{"formula": "sulvanite (Cu3VS4)", "xc": "r2SCAN", "formation energy [eV per atom]": -0.72}
{"formula": "ordered Mg0.75Cd0.25Te", "sg": "P-4m2, no. 115", "xc": "HSE06", "formation energy [eV per atom]": -0.93}
{"formula": "Al2Ge2O7", "sg": "C2/c, no. 15", "xc": "r2SCAN", "formation energy [eV per atom]": -2.48}
{"formula": "FeSi-type RhSn", "xc": "r2SCAN", "formation energy [eV per atom]": -0.46}
{"formula": "delafossite CuInO2", "xc": "r2SCAN", "formation energy [eV per atom]": -1.33}
{"formula": "Cs2LiSbCl6", "sg": "Fm-3m, no. 225", "xc": "r2SCAN", "formation energy [eV per atom]": -1.79}
{"formula": "calcium cadmium oxide CaCd2O3", "sg": "Imm2, no. 44", "xc": "r²SCAN+rVV10", "formation energy [eV per atom]": -1.81}
{"formula": "hafnium molybdenum antimonide HfMoSb4", "sg": "Cm, no. 8", "xc": "HSE06", "formation energy [eV per atom]": -0.28}
{"formula": "barium gold antimonide BaAu3Sb", "sg": "P4/nmm, no. 129", "xc": "r2SCAN", "formation energy [eV per atom]": -0.56}
{"formula": "intermetallic Ag5Zn4Al", "sg": "P4/mmm, no. 123", "xc": "revTPSS", "formation energy [eV per atom]": -0.07}
{"formula": "Li(O2)4", "sg": "R-3m", "xc": "r2SCAN", "formation energy [eV per atom]": -0.31}
{"formula": "SiSe", "sg": "Pnma, no. 62", "xc": "r2SCAN", "formation energy [eV per atom]": 0.04}
{"formula": "Ba2HOI", "sg": "P3m1, no. 156", "xc": "r²SCAN+rVV10", "formation energy [eV per atom]": -2.00}
{"formula": "Gd2S3-type Y2O3", "xc": "r2SCAN", "formation energy [eV per atom]": -3.77, "experiment": "Y2O3 (C): formation enthalpy = -1905.3 kJ/mol, or -3.9494 eV/atom (298 K)"}
{"formula": "Ba2AgO3", "sg": "Immm", "xc": "r²SCANh", "formation energy [eV per atom]": -2.01}
{"formula": "LuNiO3", "sg": "P21/c", "xc": "HSE06", "formation energy [eV per atom]": -2.37}
{"formula": "CoV2Se4", "sg": "C2/m", "xc": "r2SCAN", "formation energy [eV per atom]": -0.79}
{"formula": "intermetallic EuPdHg2", "sg": "Cmcm, no. 63", "xc": "r²SCAN+rVV10", "formation energy [eV per atom]": -0.61}
{"formula": "CuInSiS4", "sg": "I-4, no. 82", "xc": "r2SCAN", "formation energy [eV per atom]": -0.70}
{"formula": "magnesium zinc phosphide Mg2ZnP2", "sg": "P3m1, no. 156", "xc": "LAK", "formation energy [eV per atom]": -0.61}
{"formula": "BaSr2Sb2O8", "sg": "R-3m, no. 166", "xc": "r2SCAN", "formation energy [eV per atom]": -2.32}
{"formula": "intermetallic Re3Fe", "sg": "Pm-3m, no. 221", "xc": "r2SCAN", "formation energy [eV per atom]": 0.11}
{"formula": "ZrRuZn4", "sg": "Cmcm", "xc": "r2SCAN", "formation energy [eV per atom]": -0.13}
{"formula": "calcium iron oxide Ca2Fe7O11", "sg": "C2/m, no. 12", "xc": "r2SCAN", "formation energy [eV per atom]": -1.92}
{"formula": "intermetallic Nb4CoPt3", "sg": "Pmm2, no. 25", "xc": "r2SCAN", "formation energy [eV per atom]": -0.50}
{"formula": "lithium manganese oxide Li8MnO6", "sg": "R-3, no. 148", "xc": "r2SCAN", "formation energy [eV per atom]": -2.06}
{"formula": "corundum-type In2O3", "sg": "R-3c", "xc": "r²SCAN+rVV10", "formation energy [eV per atom]": -1.89, "experiment": "formation enthalpy = -925.92 kJ/mol (α, 298 K)"}
{"formula": "intermetallic LaNiSn3", "sg": "Cmmm, no. 65", "xc": "r²SCAN+rVV10", "formation energy [eV per atom]": -0.61}
{"formula": "Heusler Ni2HfGa", "xc": "r2SCAN", "formation energy [eV per atom]": -0.56}
{"formula": "P4S9", "sg": "P21/c", "xc": "r²SCAN+rVV10", "formation energy [eV per atom]": -0.21, "experiment": "formation enthalpy = -292 kJ/mol (298 K)"}
{"formula": "LiCaAs", "sg": "Pnma", "xc": "r²SCAN+rVV10", "formation energy [eV per atom]": -1.24}
{"formula": "pyrochlore Nd2Zr2O7", "xc": "r2SCAN", "formation energy [eV per atom]": -3.76, "experiment": "formation enthalpy = -4122 kJ/mol, or -3.8835 eV/atom (298 K)"}